DFT results

Compound	Theory	Remark	Top optical phonon [cm-1]
rock-salt TiN	GFN1-xTB (tight binding)	without LO-TO splitting	286